Calculated properties

3C-SiC [F-43m], P on C's site, charge +1, no free-carrier scattering, 1e20 defects/cm³, 300 K, relaxation-time approximation by r2SCAN + T-matrix and Boltzmann transport (remark: this method missed its lab check on dopants that give free carriers; the defect's scattering is probably a little low; may not be converged in the phonon mesh) → upper cutoff frequency for 50% of the cumulative phonon thermal conductivity 3.8 THz, mean free path below which phonons carry 50% of the heat 1000 nm
MgO (magnesia) [Fm-3m, No. 225], Zr incorporated on the Mg sublattice (ZrMg), q = +2, defect density 1×10²⁰ cm⁻³, RTA at 300 K, without phonon-carrier scattering by r2SCAN + T-matrix and Boltzmann transport (remark: this method missed its lab check on dopants that give free carriers; the defect's scattering is probably a little low) → upper cutoff frequency for 50% of the cumulative phonon thermal conductivity 6.0 THz, mean free path below which phonons carry 50% of the heat 28 nm
β-Ga2O3 [C2/m], Nb on Ga's site, octahedral Ga site, charge +2, no free-carrier scattering, 1e20 defects/cm³, 300 K, relaxation-time approximation by HSE06 (partly with r2SCAN force constants) + T-matrix and Boltzmann transport (remark: the same calculation in r2SCAN missed its lab check on dopants that give free carriers; the defect's scattering is probably a little low) → upper cutoff frequency for 50% of the cumulative phonon thermal conductivity 2.1 THz, mean free path below which phonons carry 50% of the heat 77 nm
cubic diamond (carbon), Re at a substitutional site (ReC), q = -1, defect density 1×10²⁰ cm⁻³, RTA at 300 K, without phonon-carrier scattering by r2SCAN + T-matrix and Boltzmann transport (remark: this method missed its lab check on dopants that give free carriers) → upper cutoff frequency for 50% of the cumulative phonon thermal conductivity 13 THz, mean free path below which phonons carry 50% of the heat 130 nm